Calculated properties

With optB88-vdW//rev-vdW-DF2, we obtain for AlH3(N(CH3)3) adsorbed on Ru(0001) precovered with 11.8 F per nm² (1.02 nm² cell) (remark: the same calculation in rev-vdW-DF2 missed its lab check on clean surfaces; an adsorbed state may be short-lived; it may split as it lands) an adsorbate binding energy (negative = attractive) of -4.20 eV.

With RPBE//rev-vdW-DF2, we obtain for Al(CH$_{3}$CH(CH$_{2}$)CH$_{3}$)Cl$_{2}$ adsorbed on Al-terminated Ni$_{2}$Al$_{3}$(10-11) (remark: the same calculation in rev-vdW-DF2 missed its lab check) an adsorbate binding energy (negative = attractive) of -1.48 eV and a formation energy (reference phases: Al(s), CH$_{4}$(g), HCl(g), H$_{2}$(g)) of -0.42 eV.

With optB88-vdW//rev-vdW-DF2, we obtain for SiH3Cl adsorbed on Si-terminated tetragonal WSi2(112) precovered with 8.0 Cl per nm² (1.24 nm² cell) (remark: the same calculation in rev-vdW-DF2 missed its lab check on clean surfaces; the surface itself rearranges; the layer has a lower arrangement that the search missed; may include a further rebuilding of the surface) an adsorbate binding energy (negative = attractive) of -0.34 eV and a coverage-induced change in adsorption energy from the clean surface (positive if weaker) of 0.05 eV.

Calculations on Mo(CH2CHCH2)Cp(CO)2 adsorbed on Mo(110) precovered with 11.4 O per nm² (A = 1.75 nm²) with RPBE//rev-vdW-DF2 (remark: the same calculation in rev-vdW-DF2 missed its lab check on clean surfaces; the layer rearranges into a higher form than its reference, and a lower one may exist; the layer has a lower arrangement that the search missed) yield an adsorbate binding energy (negative = attractive) of 1.85 eV.

Calculations on H$_{2}$ on Al/Co-terminated CoAl(110) with 3.3 preadsorbed I atoms/nm² (A = 0.91 nm²) with r²SCAN+rVV10//rev-vdW-DF2 (remark: the same calculation in rev-vdW-DF2 missed its lab check on clean surfaces; an adsorbed state may be short-lived; only a state on top of the layer, and a chemisorbed one may have been missed; it may split as it lands; the slab's lower magnetic state isn't used) yield an adsorbate binding energy (negative = attractive) of -0.05 eV.

With RPBE//rev-vdW-DF2, we obtain for CH3CH2I adsorbed on Ir(111) precovered with 2.5 Me-amd per nm² (1.61 nm² cell, Me-amd: N,N'-dimethylacetamidinate) (remark: the same calculation in rev-vdW-DF2 missed its lab check on clean surfaces) an adsorbate binding energy (negative = attractive) of 0.46 eV.

With RPBE//rev-vdW-DF2, we obtain for CuI* on Al-terminated θ-CuAl$_{2}$(001) with 19.2 H* per nm² already present (A = 1.46 nm²) (remark: the same calculation in rev-vdW-DF2 missed its lab check on clean surfaces) an adsorbate binding energy (negative = attractive) of -2.42 eV and a coverage-induced change in adsorption energy from the clean surface (positive if weaker) of 0.13 eV.

Calculations on aniline adsorbed on bare 4H-SiC(11-20) (coverage 0.93 per nm², intact) with ωB97M-V//r²SCAN+rVV10 (remark: the same calculation in r2SCAN+rVV10 missed its lab check) yield an electronic adsorption energy ΔE$_{ads}$, exothermic negative of -4.82 eV.

Calculations on W(CO)$_{6}$ on clean monoclinic HfO$_{2}$(001) (molecularly adsorbed at 0.95 per nm²) with rev-vdW-DF2//r²SCAN+rVV10 (remark: not checked against measurements; the surface is metastable, as it has a lower form; a bond of the surface opens) yield an electronic adsorption energy ΔE$_{ads}$, exothermic negative of -1.75 eV.

With ωB97M-V//r²SCAN+rVV10, we obtain for BCl$_{3}$ on GaN(0001) with a 3/4-monolayer H termination on surface Ga (25% of top Ga uncapped) (molecularly adsorbed at 0.95 per nm²) (remark: not checked against measurements; the slab has an unscreened polarization field; a bond of the surface opens) an electronic adsorption energy ΔE$_{ads}$, exothermic negative of -1.80 eV.

With optB88-vdW//rev-vdW-DF2, we obtain for AlH3(N(CH3)3) adsorbed on Al-terminated γ-TiAl(110) precovered with 8.8 CH3 per nm² (1.37 nm² cell) (remark: the same calculation in rev-vdW-DF2 missed its lab check on clean surfaces; the surface itself rearranges; the layer rearranges into a lower form than its reference; it may split as it lands; the search may have missed a lower arrangement of the layer; may include a further rebuilding of the surface; the layer is metastable) an adsorbate binding energy (negative = attractive) of -1.49 eV and a coverage-induced change in adsorption energy from the clean surface (positive if weaker) of 0.33 eV.

Calculations on EtSH adsorbed on AlN(0001), with OH on three in four of the top Al atoms and H2O on the rest (coverage 1.00 per nm², intact) with r²SCAN+rVV10 (remark: not checked against measurements; the slab has an unscreened polarization field; the surface is metastable, as it has a lower form) yield an electronic adsorption energy ΔE$_{ads}$, exothermic negative of -0.46 eV.

With r²SCAN+rVV10//rev-vdW-DF2, we obtain for SiH$_{2}$Cl$_{2}$ on CH$_{2}$CHCH$_{2}$-covered, Si-terminated NiSi$_{2}$(111) (CH$_{2}$CHCH$_{2}$ coverage 5.2 nm⁻²) (A = 1.15 nm²) (remark: the same calculation in rev-vdW-DF2 missed its lab check on clean surfaces; the surface itself rearranges; the layer has a lower arrangement that the search missed; the search may have missed a lower arrangement of the layer) an adsorbate binding energy (negative = attractive) of -0.39 eV and a coverage-induced change in adsorption energy from the clean surface (positive if weaker) of -0.03 eV.

With rev-vdW-DF2, we obtain for SiH4 adsorbed on Si/Ti-terminated C54-TiSi2(131) (axes a < b < c) (remark: this method missed its lab check; some starts fell apart, so it may be short-lived) an adsorbate binding energy (negative = attractive) of -1.11 eV.

With RPBE-D3//r²SCAN+rVV10, we obtain for adsorbed O$_{3}$ on amorphous Ta$_{2}$O$_{5}$ at an OH coverage of 4.7 groups per nm² (molecularly adsorbed at 0.79 per nm²) (remark: not checked against measurements; the gap nearly closes, so it's sensitive to the cell and method; one small patch, and a learned potential made the glass; the surface is metastable, as it has a lower form) an electronic adsorption energy ΔE$_{ads}$, exothermic negative of -0.35 eV.

Calculations on Ta(NtBu)(NEt2)3 adsorbed on bare Si0.5Ge0.5(100), with buckled dimers (p(2×2)) (molecularly adsorbed at 0.41 per nm²) with HSE06-D3//r²SCAN+rVV10 (remark: the same calculation in r2SCAN+rVV10 missed its lab check; partly dissociated, with a bond stretched by over 18%; one random arrangement of the alloy) yield an electronic adsorption energy ΔE$_{ads}$, exothermic negative of -2.86 eV.

With rev-vdW-DF2//r²SCAN+rVV10, we obtain for Hf(NEtMe)4 adsorbed on bare bixbyite Y2O3(111) (coverage 0.52 per nm², intact) (remark: not checked against measurements) an electronic adsorption energy ΔE$_{ads}$, exothermic negative of -2.72 eV.

Calculations on ScCp3 adsorbed on Al/Sc-terminated Al3Sc(111) precovered with 2.5 CH3CH(CH2)CH3 per nm² (A = 2.03 nm²) with rev-vdW-DF2 (remark: this method missed its lab check on clean surfaces) yield an adsorbate binding energy (negative = attractive) of -1.54 eV and a coverage-induced change in adsorption energy from the clean surface (positive if weaker) of -0.07 eV.

Calculations on CF$_{2}$ adsorbed on α-quartz SiO$_{2}$(10-10) with 7.6 vicinal silanols per nm² (molecularly adsorbed at 0.76 per nm²) with RPBE-D3//r²SCAN+rVV10 (remark: the same calculation in r2SCAN+rVV10 missed its lab check; at best metastable, as a reacted form is lower in r2SCAN+rVV10) yield an electronic adsorption energy ΔE$_{ads}$, exothermic negative of -0.30 eV.

With r²SCAN+rVV10//rev-vdW-DF2, we obtain for IrCl3 adsorbed on Si-terminated IrSi(011) (axes b < a < c) precovered with 7.6 Cl per nm² (1.57 nm² cell) (remark: the same calculation in rev-vdW-DF2 missed its lab check on clean surfaces; the layer rearranges into a higher form than its reference, and a lower one may exist; an adsorbed state may be short-lived) an adsorbate binding energy (negative = attractive) of -2.53 eV.

With HSE06-D3//r²SCAN+rVV10, we obtain for AsH$_{3}$ adsorption on fluorinated rutile-phase TiO$_{2}$(110) (5.2 F_t and 5.2 F_br per nm²) (molecularly adsorbed at 0.87 per nm²) (remark: not checked against measurements; depends on the slab's thickness; the surface is metastable, as it has a lower form) an electronic adsorption energy ΔE$_{ads}$, exothermic negative of -0.29 eV.

Calculations on SiHCl$_{3}$ on Ni/Si-terminated NiSi(111) with 6.9 preadsorbed Cl atoms/nm² (A = 1.16 nm²) with RPBE//rev-vdW-DF2 (remark: the same calculation in rev-vdW-DF2 missed its lab check on clean surfaces) yield an adsorbate binding energy (negative = attractive) of 0.22 eV and a coverage-induced change in adsorption energy from the clean surface (positive if weaker) of 0.01 eV.

Calculations on SiMe3Cl adsorbed on Cu(100), with half a layer of Cl in fourfold hollows (c(2×2)) (molecularly adsorbed at 0.99 per nm²) with vdW-DF2 (remark: not checked against measurements) yield an electronic adsorption energy ΔE$_{ads}$, exothermic negative of -0.37 eV.

With r²SCAN+rVV10//rev-vdW-DF2, we obtain for rhodium acetylacetonate Rh(acac)3 on rhodium (211) precovered with oxygen at 5.6 atoms/nm² (1.78 nm² cell, acac: acetylacetonate) (remark: the same calculation in rev-vdW-DF2 missed its lab check on clean surfaces; the slab's lower magnetic state isn't used) an adsorbate binding energy (negative = attractive) of -1.95 eV and a coverage-induced change in adsorption energy from the clean surface (positive if weaker) of 1.54 eV.